DFT results

* Ga2V5Si in Fmmm, #69, neutral silicon antisite on the gallium site (Si_Ga), 32 atoms per supercell: DFT-LDA average DOS within approximately ±0.4 eV of the Fermi level 0.619 states/eV per atom
* HfVAl2 in P4/mmm, neutral C interstitial, 32-atom cell: SG4 average DOS within approximately ±0.4 eV of the Fermi level 0.739 states/eV per atom